Task: estimate the r2SCAN result for a Zn atom (bonded to 4 O; 3.56 Å from the defect) at an O vacancy holding two H (charge 0; as two H on metals; the missing O was bonded to 4 Zn; nearest metals Zn at 1.9 Å, Zn at 1.9 Å, Zn at 2.3 Å, Zn at 2.4 Å and Zn at 3.1 Å) in amorphous indium-zinc oxide (1:5 In:Zn) (remark: such values missed their lab check; a learned potential made the glass).
Answer: QCC C_Q for Zn-67 23.1 MHz and electric field gradient asymmetry parameter 0.66

Task: estimate the PBEsol on r2SCAN+rVV10 geometries result for a shorted capacitor of polar (Pca21) HfO2 (111) between Ru(0001) electrodes (6 cation planes thick, hcp Ru strained to fit the film, abrupt single-domain model, polarization counted from cubic fluorite, with 1/2 F added for each outermost cation at its top interface, polarized toward the top interface) (remark: the same calculation in HSE06 missed its lab check).
Answer: electron barrier height for polarization directed away from the interface 1.89 eV, conduction-band offset from the electrode Fermi level (P toward the interface) 1.97 eV, depth of the valence-band maximum below the electrode Fermi level (P away from the interface) 2.53 eV and hole injection barrier at the electrode to which the polarization points 2.46 eV

Task: estimate the r2SCAN+rVV10 result for the reaction B(C2H5)3(g) → B(C2H5)2* + C2H5* (dissociative adsorption; B(C2H5)2 goes to the N rest atom and C2H5 to the Ga adatom) at an adatom and the nearest rest atom (bare Ga and bare N) on clean GaN(000-1)-2×2 with Ga adatoms (1.05 nm² cell).
Answer: ZPE correction to the activation barrier, relative to the adsorbed state -0.02 eV, change in the transition-state energy on including ZPE, versus separated reactants -0.08 eV, zero-point vibrational contribution to ΔE_ads in the pre-reaction state -0.06 eV and ZPE contribution to the overall reaction energy, from the separated reactants to the product -0.01 eV

Q: What does RPBE on rescaled r2SCAN geometries give for the Si-Ti pair (Si on Cu's site and Ti on Cu's site) in Cu (Fm-3m) (108-site supercell) (remark: not checked against measurements; only an order of magnitude, with no vibrational entropy)?
A: The log₁₀ K_pair at 100 °C (dilute-limit equilibrium ratio of pair concentration to the product of isolated-solute concentrations, all per host atom) is 3.0 and the log₁₀ K_pair at 400 °C (dilute-limit equilibrium ratio of pair concentration to the product of isolated-solute concentrations, all per host atom) is 2.2.

Q: What does optB88-vdW//rev-vdW-DF2 give for CHCHCCHCHC adsorbed on Pt(111) (remark: the same calculation in rev-vdW-DF2 missed its lab check)?
A: The formation energy relative to CH4(g) and H2(g) is 6.20 eV.

Q: What does HSE06 on r2SCAN geometries give for an O atom (bonded to 1 In and 2 Zn at 1.90 to 2.00 Å) in amorphous In-Ga-Zn oxide (In:Ga:Zn = 5:1:3) (defect-free, quenched sample 6) (remark: such values missed their lab check; a learned potential made the glass)?
A: The C_Q(¹⁷O) is 4.35 MHz.

Q: What does HSE06 ΔSCF on r2SCAN+rVV10 geometries give for a C atom (in C3H8O2V; bonded to H, O and 2 C) of the adsorbed product of the step O-VO(OiPr)2* → O-VHO(OiPr)* + Me2C=O (earlier: VO(OiPr)3 binds at O-H and loses OiPr as iPrOH) on OH-terminated α-cristobalite SiO2(101) bearing 4.9 single Si–OH groups per square nanometer (surface coverage 0.61 nm⁻²) (remark: not checked against measurements; the product may have lower forms)?
A: The core-level C 1s binding-energy shift (relative to C bonded to H, O and 2 C in gaseous VO(OiPr)3) is 0.22 eV.

Task: estimate the r2SCAN on HSE06 geometries result for the Mo_Al defect in alpha-alumina (charge +2, spin 1/2, about C1 symmetry, nucleus: O with 3 Al at 1.89 to 2.05 Å and 1 Mo at 1.93 Å, 1.93 Å from the atom with the most spin) (remark: in a test radical the isotropic part was over 25% off the all-electron value).
Answer: isotropic ¹⁷O hyperfine constant A_iso -8.01 MHz and uniaxial hyperfine constant b of the oxygen-17 nucleus (A∥ = a + 2b) -11.4 MHz

Task: estimate the rev-vdW-DF2 result for the reaction Ru(chd)(CO)3* → Ru(CO)3* + chd* on Ru(10-15) precovered with 11.8 H per nm² (1.69 nm² cell, chd: 1,3-cyclohexadiene) (remark: this method missed its lab check on clean surfaces' barriers; DFT didn't follow the whole path).
Answer: apparent activation energy relative to the gas-phase reactant -1.15 eV

Q: What does r2SCAN+rVV10 give for a lone tantalum adatom on monolayer WSe2 (remark: this method missed its lab check on barriers; the adatom is metastable, as it's lower once it enters or rearranges the surface; it may sink or react before it hops)?
A: The Ea for hopping along the fast-diffusion direction is 0.633 eV.

Q: What does PBEsol ΔSCF on r2SCAN geometries give for the (Si_N + Hf_Si) complex in beta-silicon nitride (charge +3, on the N site with 3 Si at 1.73 to 1.74 Å, atom: Hf with 6 N at 2.48 to 2.64 Å and 4 Si at 2.56 to 2.95 Å, part of the defect) (remark: such values missed their lab check, which had only other elements; the frozen core may make Hf's shifts 10 to 20% too large)?
A: The Hf 4f XPS chemical shift vs. Hf on the Si site (q = 0) is 2.28 eV.

Q: What does HSE06 on r2SCAN geometries give for an In atom (bonded to 5 O; 3.96 Å from the defect) at interstitial H (charge +1; as a hydroxyl; nearest metals Zn at 2.5 Å, Zn at 2.5 Å, Zn at 2.5 Å, Zn at 2.6 Å and Zn at 2.8 Å) in amorphous multicomponent oxide with In, Ga and Zn cations in a mole ratio of 5:1:6 (remark: such values missed their lab check, which had only other elements; a learned potential made the glass; includes a lasting rearrangement of the glass; the sign means little, as η is near 1)?
A: The ¹¹⁵In quadrupole coupling C_Q (eQV_zz/h) is -177 MHz.